Calculated properties

When ScMn2Al4 (space group I4/mmm) is calculated with r2SCAN+rVV10, the formation energy from the elements is -0.38 eV/atom. We ran HSE06 on CrMoP8 (space group C2) (remark: doubtful: it includes the strain energy of another functional's geometry) and found that its formation energy from the elements is -0.28 eV/atom. When ZrSi (B27, Pnma) is measured, the formation enthalpy is -35.3 kcal/mol (298 K). When β-ZrSi (space group Cmcm) is calculated with TM (remark: doubtful: it includes the strain energy of another functional's geometry), the formation energy from the elements is -1.10 eV/atom. We ran HSE06 on Ti2Fe2Rh2GaAl (space group P-4m2) and found that its formation energy from the elements is -0.67 eV/atom. Measurements on SrCl2 (cubic, Fm-3m) find a formation enthalpy of -828.9 kJ/mol (298 K). When SrCl2 (space group P-3m1) is calculated with LDA, the formation energy from the elements is -2.64 eV/atom. We ran PBEsol on TiNbPd4 (space group C2/m) and found that its formation energy from the elements is -0.54 eV/atom. We ran r2SCAN on Zr2ScNi3 (space group Immm) and found that its formation energy from the elements is -0.43 eV/atom. When TlBr2I (space group P6_3/mmc) is calculated with LDA (remark: doubtful: it includes the strain energy of another functional's geometry), the formation energy from the elements is -0.64 eV/atom. When AuVO3 (space group R-3) is calculated with SCAN, the formation energy from the elements is -1.54 eV/atom. When CoCuAs (space group P4/nmm) is calculated with LDA (remark: doubtful: it includes the strain energy of another functional's geometry), the formation energy from the elements is -0.16 eV/atom. When La3In3ZrTe8 (space group R-3m) is calculated with r2SCAN, the formation energy from the elements is -1.20 eV/atom. When RuPd4CoSi3 (space group Amm2) is calculated with r2SCAN, the formation energy from the elements is -0.49 eV/atom.